BaSrPCl [R3m] / LDA / theoretical energy gap 1.22 eV